Simulation summary

compound  space group  system  method  result
CoNi₂Al₂(0001) slab  R3̄m, no. 166  t_film = 9.7 Å  DFT (r2SCAN)  N(E) within ~0.2 eV of EF 0.676 states/eV per atom; spin polarisation near the Fermi level -3.05 %; largest local spin magnetic moment μ_spin 1.274 μB
Y4ScAg5  P4/mmm  -  DFT-PBEsol  N(E) within ~0.2 eV of EF 0.682 states/eV per atom